First-principles data

With r2SCAN+rVV10, we obtain for orthorhombic Cu2SiS3 (space group Cmc21) a B_0 of 92 GPa.